VAg (space group Pmma) by DFT-PBEsol → Poisson's ratio (Hill average) 0.376, longitudinal speed of sound in a polycrystal 4.973 km/s, transverse speed of sound in a polycrystal 2.217 km/s, elastic Debye temperature 303.5 K
MoNb₂Ta (space group Cmm2, orthorhombic) by DFT-PBEsol → Poisson's ratio (Hill average) 0.371, longitudinal speed of sound in a polycrystal 5.000 km/s, transverse speed of sound in a polycrystal 2.263 km/s, elastic Debye temperature 295.8 K
BCo₃Zr (space group Pm3̄m, cubic) by DFT-PBEsol → Poisson's ratio (Hill average) 0.298, longitudinal speed of sound in a polycrystal 6.719 km/s, transverse speed of sound in a polycrystal 3.601 km/s, elastic Debye temperature 535.2 K
SrH2 (space group Fm-3m) by DFT-PBEsol → Poisson's ratio (Hill average) 0.226, longitudinal speed of sound in a polycrystal 4.865 km/s, transverse speed of sound in a polycrystal 2.896 km/s, elastic Debye temperature 376.8 K
BaY3Pd (space group Pm-3m) by DFT-PBEsol → Poisson's ratio (Hill average) 0.302, longitudinal speed of sound in a polycrystal 3.811 km/s, transverse speed of sound in a polycrystal 2.029 km/s, elastic Debye temperature 208.7 K
C₄Hf₃Mg (space group Pm3̄m, cubic) by DFT-PBEsol → Poisson's ratio (Hill average) 0.264, longitudinal speed of sound in a polycrystal 5.922 km/s, transverse speed of sound in a polycrystal 3.356 km/s, elastic Debye temperature 482.8 K
Ca₃InO (space group Pm3̄m, cubic) by DFT (LDA) → Poisson's ratio (Hill average) 0.336
BiCu₃S₄ (space group P4̄3m, cubic) by SOGGA → Poisson's ratio (Hill average) 0.418, longitudinal speed of sound in a polycrystal 4.227 km/s, transverse speed of sound in a polycrystal 1.590 km/s, elastic Debye temperature 199.7 K